We ran r2SCAN + one-dimensional multiphonon theory with HSE06 coupling on a hydrogen–scandium defect pair (Hᵢ–Sc(Al)) in wurtzite aluminum nitride (total magnetization (μB): 0 for q = +1, 1 for q = 0, metastable minimum for q = +1) (remark: one charge is never the lowest (negative U); the carrier moves to other atoms on the way, and a lower barrier may exist; one vibration describes it poorly; other routes probably dominate; such values missed their lab check badly, and real capture can be far faster) and found that its σ_n(T = 300 K) for direct multiphonon capture of an electron at a defect of charge +1 is 1.8e-17 cm².
We ran PBEsol on r2SCAN geometries on Bi migration by the vacancy mechanism in Pd2Si (space group P-62m) (on Pd's site, paired with a vacancy of Pd, rich limits set by the pure elements or spontaneous vacancies, ignoring other compounds) (remark: the same calculation in r2SCAN missed its lab check; diffusion in real samples may be far faster) and found that its Q with thermal equilibrium vacancies (Pd-rich limit) is 2.61 eV and its Q with thermal equilibrium vacancies (Si-rich limit) is 1.46 eV.